{"formula": "clean amorphous HfO2", "case": "reaction aniline → NHPh* + H* (by N-H scission), A = 1.19 nm² per cell", "xc": "rev-vdW-DF2//r2SCAN+rVV10", "remark": "not checked against measurements; one patch of a glass that a learned potential made", "energy of the adsorbed products relative to the separated reactants, with surface annealing [eV]": -1.72}
{"formula": "surface reaction CCHCHCCCHO_ads → CCHCHCCCO_ads + H_ads on single-crystal Mo(111)", "xc": "r2SCAN+rVV10//rev-vdW-DF2", "remark": "not checked against measurements", "surface reaction energy ΔE, each adsorbate in its own cell [eV]": -0.35}
{"formula": "a-Si3N4 with 4.3 NH2/nm² and 4.3 NH/nm²", "case": "reaction [C4H10O3Si]H* + HfCl4 → [C4H10O3Si]HfCl3* + HCl at a full inhibitor layer of butyltrihydroxysilane (bound by Si(nBu)(OH)3 + NH2* → SiC4H11O3* + NH3; 3.4 per nm²), less one molecule per cell,, A = 1.16 nm² per cell", "xc": "r2SCAN+rVV10", "remark": "not checked against measurements; its edge-sharing tetrahedra may be unusually reactive; one patch of a glass that a learned potential made; the reference layer relaxed to a lower form; the slab has a lower form", "ΔE_rxn (separated reactants → adsorbed products) [eV]": -0.87, "reaction energy from the separated reactants to the separated products [eV]": -0.49}
{"formula": "decomposition of SiClF* into SiCl* and F* over Ni/Si-terminated NiSi(010) (lattice constants ordered b < a < c)", "xc": "r2SCAN+rVV10//rev-vdW-DF2", "remark": "not checked against measurements", "surface reaction energy ΔE, each adsorbate in its own cell [eV]": -0.28}
{"formula": "the reaction Al(CH3CH(CH2)CH3)(acac)* → Al(acac)* + CH3CH(CH2)CH3* on Al/Ir-terminated IrAl(110)", "case": "acac: acetylacetonate", "xc": "RPBE//rev-vdW-DF2", "remark": "this method puts whole depositions too far uphill", "surface reaction energy ΔE, each adsorbate in its own cell [eV]": -0.75}
{"formula": "the reaction SiH4* + Cl* → SiH3* + HCl* on Ni-terminated δ-Ni2Si(100) (axes b < a < c)", "xc": "r2SCAN+rVV10//rev-vdW-DF2", "remark": "not checked against measurements", "surface reaction energy ΔE, each adsorbate in its own cell [eV]": 0.63}
{"formula": "bare Ru(0001)", "case": "reaction [C2H5O]* + RuCp2 → C5H5* + [C2H5O]Ru(C5H5) (RuCp2 = bis(cyclopentadienyl)ruthenium) at a full inhibitor layer of ethanol (bound by EtOH → C2H5O* + ½ H2; 5.7 per nm²), 1.57 nm² cell", "xc": "rev-vdW-DF2//r2SCAN+rVV10", "remark": "not checked against measurements", "reaction energy from the separated reactants to the separated products [eV]": 1.51}
{"formula": "clean GaAs(001)-β2(2×4)", "case": "reaction 2 P (top layer) → P2(g) + a dimer vacancy (desorption of a group V dimer) at the two atoms of one dimer (bare P and bare P), topmost dimer, cell area 2.55 nm²", "xc": "HSE06-D3(BJ)//r2SCAN+rVV10", "remark": "not checked against measurements", "overall reaction energy, products separated [eV]": 3.52}
{"formula": "CH3C* → CH2C* + H* on the Si-terminated TaSi2(10-12) surface", "xc": "r2SCAN+rVV10//rev-vdW-DF2", "remark": "not checked against measurements", "surface reaction energy ΔE, each adsorbate in its own cell [eV]": 0.09}
{"formula": "elementary step NH3* + Cl* → NH2* + HCl* on hexagonal MoSi2(10-11) with Si termination", "xc": "r2SCAN+rVV10//rev-vdW-DF2", "remark": "not checked against measurements", "surface reaction energy ΔE, each adsorbate in its own cell [eV]": 0.90}
{"formula": "surface reaction CCHCHC(C)O_ads → CCHCHCC_ads + O_ads on single-crystal Ir(211)", "xc": "optB88-vdW//rev-vdW-DF2", "remark": "not checked against measurements", "surface reaction energy ΔE, each adsorbate in its own cell [eV]": -0.24}
{"formula": "reaction CH3NCH2* + O* → CH3NCH* + OH* on the Cu(111) surface", "xc": "r2SCAN+rVV10//rev-vdW-DF2", "remark": "not checked against measurements", "surface reaction energy ΔE, each adsorbate in its own cell [eV]": -0.34}